Computed values

When SnCdAg2S4 (Pm, No. 6) (under uniaxial strain of +4.5% in the [100] direction) is calculated with LDA, the volume is 23.6 Å^3/atom.